First-principles data

Sc$_{2}$ZrZn$_{2}$ (space group Cmcm) by r²SCAN -> PDOS(E$_{F}$) of scandium 3d orbitals per eV per atom of Sc 1.05, PDOS(E$_{F}$) of zirconium 4d orbitals per eV per atom of Zr 1.30, PDOS(E$_{F}$) of zinc 3d orbitals per eV per atom of Zn 0.021
SrAg (space group Pnma) by r²SCAN -> PDOS(E$_{F}$) of strontium 4d orbitals per eV per atom of Sr 0.59, PDOS(E$_{F}$) of silver 4d orbitals per eV per atom of Ag 0.024
Ca$_{5}$Ag$_{4}$Au (space group P4/mmm) by r²SCAN -> PDOS(E$_{F}$) of calcium 3d orbitals per eV per atom of Ca 0.83, PDOS(E$_{F}$) of silver 4d orbitals per eV per atom of Ag 0.030, PDOS(E$_{F}$) of gold 5d orbitals per eV per atom of Au 0.048
Ag8Ge (space group I4/mmm) by r²SCAN -> PDOS(E$_{F}$) of silver 4d orbitals per eV per atom of Ag 0.041, PDOS(E$_{F}$) of germanium 4s orbitals per eV per atom of Ge 0.058, PDOS(E$_{F}$) of germanium 4p orbitals per eV per atom of Ge 0.64
Y$_{2}$Pd$_{5}$Cu$_{5}$ (space group Pmmm) by r²SCAN -> PDOS(E$_{F}$) of yttrium 4d orbitals per eV per atom of Y 0.42, PDOS(E$_{F}$) of palladium 4d orbitals per eV per atom of Pd 0.11, PDOS(E$_{F}$) of copper 3d orbitals per eV per atom of Cu 0.082
WNiRhIr (space group I$\bar{4}$m2) by r²SCAN -> PDOS(E$_{F}$) of tungsten 5d orbitals per eV per atom of W 0.46, PDOS(E$_{F}$) of nickel 3d orbitals per eV per atom of Ni 1.20, PDOS(E$_{F}$) of rhodium 4d orbitals per eV per atom of Rh 0.68, PDOS(E$_{F}$) of iridium 5d orbitals per eV per atom of Ir 0.63
Mo$_{3}$P (space group I$\bar{4}$2m) by r²SCAN -> PDOS(E$_{F}$) of molybdenum 4d orbitals per eV per atom of Mo 0.86, PDOS(E$_{F}$) of phosphorus 3p orbitals per eV per atom of P 0.082
Ti$_{4}$IrPd (space group P4/mmm) by r²SCAN -> PDOS(E$_{F}$) of titanium 3d orbitals per eV per atom of Ti 0.49, PDOS(E$_{F}$) of iridium 5d orbitals per eV per atom of Ir 0.24, PDOS(E$_{F}$) of palladium 4d orbitals per eV per atom of Pd 0.25
Ca$_{2}$IrAl (space group R3m) by r2SCAN+rVV10 -> PDOS(E$_{F}$) of calcium 3d orbitals per eV per atom of Ca 0.36, PDOS(E$_{F}$) of iridium 5d orbitals per eV per atom of Ir 0.37, PDOS(E$_{F}$) of aluminum 3p orbitals per eV per atom of Al 0.52
La$_{3}$MgZn (space group Cmcm) by r²SCAN -> PDOS(E$_{F}$) of lanthanum 5d orbitals per eV per atom of La 1.01, PDOS(E$_{F}$) of lanthanum 4f orbitals per eV per atom of La 0.11, PDOS(E$_{F}$) of zinc 3d orbitals per eV per atom of Zn 0.011
CePd2Sn4 (space group Cmcm) by r²SCAN -> PDOS(E$_{F}$) of cerium 5d orbitals per eV per atom of Ce 0.69, PDOS(E$_{F}$) of cerium 4f orbitals per eV per atom of Ce 0.38, PDOS(E$_{F}$) of palladium 4d orbitals per eV per atom of Pd 0.19, PDOS(E$_{F}$) of tin 5s orbitals per eV per atom of Sn 0.052, PDOS(E$_{F}$) of tin 5p orbitals per eV per atom of Sn 0.29
Ca$_{3}$AgAl$_{8}$ (space group R3m) by r²SCAN -> PDOS(E$_{F}$) of calcium 3d orbitals per eV per atom of Ca 0.41, PDOS(E$_{F}$) of silver 4d orbitals per eV per atom of Ag 0.092, PDOS(E$_{F}$) of aluminum 3p orbitals per eV per atom of Al 0.39
La4ScAg5 (space group P4/mmm) by r²SCAN -> PDOS(E$_{F}$) of lanthanum 5d orbitals per eV per atom of La 1.23, PDOS(E$_{F}$) of lanthanum 4f orbitals per eV per atom of La 0.12, PDOS(E$_{F}$) of scandium 3d orbitals per eV per atom of Sc 1.07, PDOS(E$_{F}$) of silver 4d orbitals per eV per atom of Ag 0.075
Sm$_{2}$Cr$_{2}$C$_{3}$ (space group C2/m) by r²SCAN -> PDOS(E$_{F}$) of samarium 5d orbitals per eV per atom of Sm 0.46, PDOS(E$_{F}$) of chromium 3d orbitals per eV per atom of Cr 1.03, PDOS(E$_{F}$) of carbon 2p orbitals per eV per atom of C 0.092
BiInS$_{2}$ (space group P2) by r2SCAN+rVV10 -> PDOS(E$_{F}$) of bismuth 6s orbitals per eV per atom of Bi 0.016, PDOS(E$_{F}$) of bismuth 6p orbitals per eV per atom of Bi 0.40, PDOS(E$_{F}$) of indium 5s orbitals per eV per atom of In 0.009, PDOS(E$_{F}$) of indium 5p orbitals per eV per atom of In 0.008, PDOS(E$_{F}$) of sulfur 3p orbitals per eV per atom of S 0.032
HfZr (space group C2/m) by r²SCAN -> PDOS(E$_{F}$) of hafnium 5d orbitals per eV per atom of Hf 0.60, PDOS(E$_{F}$) of zirconium 4d orbitals per eV per atom of Zr 0.63
Fe$_{5}$CoSi$_{2}$ (space group P$\bar{4}$m2) by r²SCAN -> PDOS(E$_{F}$) of iron 3d orbitals per eV per atom of Fe 0.64, PDOS(E$_{F}$) of cobalt 3d orbitals per eV per atom of Co 0.52, PDOS(E$_{F}$) of silicon 3p orbitals per eV per atom of Si 0.21
Ca$_{3}$InGa$_{3}$ (space group C2/m) by r²SCAN -> PDOS(E$_{F}$) of calcium 3d orbitals per eV per atom of Ca 0.39, PDOS(E$_{F}$) of indium 5s orbitals per eV per atom of In 0.021, PDOS(E$_{F}$) of indium 5p orbitals per eV per atom of In 0.21, PDOS(E$_{F}$) of gallium 4s orbitals per eV per atom of Ga 0.027, PDOS(E$_{F}$) of gallium 4p orbitals per eV per atom of Ga 0.55
ZrTi (space group Pmc2$_{1}$) by r²SCAN -> PDOS(E$_{F}$) of zirconium 4d orbitals per eV per atom of Zr 0.60, PDOS(E$_{F}$) of titanium 3d orbitals per eV per atom of Ti 0.73
MoPd$_{9}$Cu$_{2}$ (space group P4/mmm) by r²SCAN -> PDOS(E$_{F}$) of molybdenum 4d orbitals per eV per atom of Mo 1.61, PDOS(E$_{F}$) of palladium 4d orbitals per eV per atom of Pd 0.84, PDOS(E$_{F}$) of copper 3d orbitals per eV per atom of Cu 0.30
TiPd$_{6}$Tl (space group P4/mmm) by r²SCAN -> PDOS(E$_{F}$) of titanium 3d orbitals per eV per atom of Ti 0.34, PDOS(E$_{F}$) of palladium 4d orbitals per eV per atom of Pd 0.25, PDOS(E$_{F}$) of thallium 6s orbitals per eV per atom of Tl 0.026, PDOS(E$_{F}$) of thallium 6p orbitals per eV per atom of Tl 0.11
Zr$_{3}$RuGa$_{3}$Ge$_{2}$ (space group P$\bar{6}$2m) by r²SCAN -> PDOS(E$_{F}$) of zirconium 4d orbitals per eV per atom of Zr 1.24, PDOS(E$_{F}$) of ruthenium 4d orbitals per eV per atom of Ru 0.38, PDOS(E$_{F}$) of gallium 4s orbitals per eV per atom of Ga 0.038, PDOS(E$_{F}$) of gallium 4p orbitals per eV per atom of Ga 0.19, PDOS(E$_{F}$) of germanium 4s orbitals per eV per atom of Ge 0.025, PDOS(E$_{F}$) of germanium 4p orbitals per eV per atom of Ge 0.13
HfTiAuIn (space group P4mm) by r²SCAN -> PDOS(E$_{F}$) of hafnium 5d orbitals per eV per atom of Hf 1.17, PDOS(E$_{F}$) of titanium 3d orbitals per eV per atom of Ti 1.09, PDOS(E$_{F}$) of gold 5d orbitals per eV per atom of Au 0.13, PDOS(E$_{F}$) of indium 5s orbitals per eV per atom of In 0.016, PDOS(E$_{F}$) of indium 5p orbitals per eV per atom of In 0.17
TlAgUSe$_{4}$ (space group P$\bar{1}$) by r2SCAN+rVV10 -> PDOS(E$_{F}$) of thallium 6s orbitals per eV per atom of Tl 0.008, PDOS(E$_{F}$) of thallium 6p orbitals per eV per atom of Tl 0.008, PDOS(E$_{F}$) of silver 4d orbitals per eV per atom of Ag 0.033, PDOS(E$_{F}$) of uranium 6d orbitals per eV per atom of U 0.039, PDOS(E$_{F}$) of uranium 5f orbitals per eV per atom of U 0.52, PDOS(E$_{F}$) of selenium 4p orbitals per eV per atom of Se 0.11